GGA-PBEsol gives CaCuTeF in #129 (-0.75% (001) biaxial strain) (remark: without LO-TO splitting) a highest zone-center phonon frequency of 294 cm-1.
GGA-PBEsol predicts that Ta3W2V in #123 (remark: without LO-TO splitting) has a highest zone-center phonon frequency of 241 cm-1.
GGA-PBEsol predicts that Sn2Si2CGe3 in #38 (ε_[001] = -1.5%, uniaxial) (remark: without LO-TO splitting) has a highest zone-center phonon frequency of 514 cm-1.
optB88-vdW predicts that CoSi2 in #140 (at a pressure of 4.5 GPa) (remark: without LO-TO splitting) has a highest zone-center phonon frequency of 426 cm-1.
MACE-MPA-0 (machine-learned potential) predicts that SnGe4Si in #44 (remark: without LO-TO splitting) has a highest zone-center phonon frequency of 329 cm-1.
r²SCAN gives Y3GaSe2 in Immm (+1% biaxial strain in the (001) plane) (remark: without LO-TO splitting) a highest zone-center phonon frequency of 205 cm-1.
PET-OMat-S (machine-learned potential) gives Sc2RuPd in #123 (keeping the Sc2RuNi lattice) (remark: without LO-TO splitting) a highest zone-center phonon frequency of 345 cm-1.
GGA-PBEsol gives Au3Cu2In in P-6m2 (remark: without LO-TO splitting) a highest zone-center phonon frequency of 217 cm-1.
rVV10 predicts that CdI2-type TiTe2 (keeping the TaTe2 lattice) (remark: without LO-TO splitting) has a highest zone-center phonon frequency of 250 cm-1.
r²SCAN gives Mg2AuGaSe4 in #121 (at a pressure of 8 GPa) (remark: without LO-TO splitting) a highest zone-center phonon frequency of 348 cm-1.
GGA-PBEsol predicts that Ba2Bi3 in #71 (-1% (001) biaxial strain) (remark: without LO-TO splitting) has a highest zone-center phonon frequency of 112 cm-1.
PET-OMAD-S (machine-learned potential) predicts that CaAgBi in #216 (remark: without LO-TO splitting) has a highest zone-center phonon frequency of 170 cm-1.
HSE gives Cu4SnSiS6 in #8 (remark: without LO-TO splitting) a highest zone-center phonon frequency of 547 cm-1.
r²SCAN+D3(BJ) predicts that ordered GaTe0.5S0.5 in #186 (at a pressure of 2 GPa) (remark: without LO-TO splitting) has a highest zone-center phonon frequency of 324 cm-1.
r²SCAN+D3(BJ) gives VTeCl in C2/m (remark: without LO-TO splitting) a highest zone-center phonon frequency of 346 cm-1.
r²SCAN predicts that CaIn2TiO6 in #146 (remark: without LO-TO splitting) has a highest zone-center phonon frequency of 644 cm-1.
HSE gives Mg3ScAg4 in #123 (remark: without LO-TO splitting) a highest zone-center phonon frequency of 239 cm-1.
GGA-PBEsol gives Ti2VSi6 in #21 (remark: without LO-TO splitting) a highest zone-center phonon frequency of 420 cm-1.
GGA-PBEsol predicts that Co2RhNi3Mg6 in #71 (remark: without LO-TO splitting) has a highest zone-center phonon frequency of 344 cm-1.
LDA predicts that CaInSiH in #156 (remark: without LO-TO splitting) has a highest zone-center phonon frequency of 1226 cm-1.
r²SCAN predicts that HfNi in #129 (remark: without LO-TO splitting) has a highest zone-center phonon frequency of 184 cm-1.
r²SCAN predicts that CaRu2P2 in #139 (keeping the CaCo2P2 lattice) (remark: without LO-TO splitting) has a highest zone-center phonon frequency of 457 cm-1.
PET-MAD-S 1.6 (machine-learned potential) predicts that BaSc2ZnSe5 in I4/mcm (remark: without LO-TO splitting) has a highest zone-center phonon frequency of 283 cm-1.
PET-MAD-S 1.6 (machine-learned potential) gives SrYAgSe3 in #63 (remark: without LO-TO splitting) a highest zone-center phonon frequency of 191 cm-1.